According to r2SCAN, wz-GaN with a cation-site In concentration of 8.33% ((0001) film at 0% biaxial strain, one quasi-random Ga44In4N48 cell, single domain) (remark: the same calculation in r2SCAN+rVV10 missed its lab check) has a d33,eff of a clamped film along the film normal of 2.06 pm/V. According to LDA, wz-AlN with a cation-site B concentration of 16.7% ((0001) film at -1% biaxial strain, one quasi-random Al40B8N48 cell, single domain) (remark: the same calculation in r2SCAN+rVV10 missed its lab check; functionals disagree widely) has a d33,eff of a clamped film along the film normal of 2.73 pm/V. According to r2SCAN, wurtzite-structure GaN containing 8.33 at.% calcium and 8.33 at.% silicon relative to total cations ((0001) film at -2% biaxial strain, one quasi-random Ga40Ca4Si4N48 cell, single domain) (remark: the same calculation in r2SCAN+rVV10 missed its lab check) has a d33,eff of a clamped film along the film normal of 1.09 pm/V. According to LDA, Pca2₁ HfO₂ with 6.25% Si on the cation sites ((001) film at +1% biaxial strain, one quasi-random Hf30Si2O64 cell, single domain, axis 1 the long one and 3 along the polarization as counted from fluorite) (remark: not checked against measurements) has a d33,eff of a clamped film along the film normal of -4.30 pm/V. According to r2SCAN+rVV10, polar orthorhombic Hf₀.₅Zr₀.₅O₂ (space group 29) with cation-site Be at 3.12% and compensating O vacancies on 1.56% of the O sublattice ((111) film at 0% biaxial strain, one quasi-random Zr16Hf15BeO63 cell, single domain, axis 1 the long one and 3 along the polarization as counted from fluorite) (remark: not checked against measurements) has a d33,eff of a clamped film along the film normal of -1.67 pm/V. At the LDA level, wz-Al₀.₇₅Sc₀.₂₅N with a cation-site Ga concentration of 8.33% ((0001) film at -1% biaxial strain, one quasi-random Al32Sc12Ga4N48 cell, single domain) (remark: the same calculation in r2SCAN+rVV10 missed its lab check) shows a d33,eff of a clamped film along the film normal of 7.49 pm/V. At the PBEsol level, orthorhombic Pca2₁ Hf₀.₅Zr₀.₅O₂ ((101) film at +2% biaxial strain, one quasi-random Hf16Zr16O64 cell, single domain, axis 1 the long one and 3 along the polarization as counted from fluorite) (remark: not checked against measurements) shows a d33,eff of a clamped film along the film normal of -2.57 pm/V. At the r2SCAN+rVV10 level, polar orthorhombic (Pca21) Hf0.5Zr0.5O2 with Ge on 6.25% of the cation sites ((111) film at +1% biaxial strain, one quasi-random Hf15Zr15Ge2O64 cell, single domain, axis 1 the long one and 3 along the polarization as counted from fluorite) (remark: not checked against measurements) shows a d33,eff of a clamped film along the film normal of -2.72 pm/V.